Simulation summary

six-layer hexagonal barium ruthenate, double counting: fixed, bands: r2scan, kelvin: 600
functional: r²SCAN+DMFT at 600 K with a fixed double counting, paramagnetic, with an assumed rate for phonons
DMFT resistivity in the paramagnetic state at 600 K: 224 μΩ-cm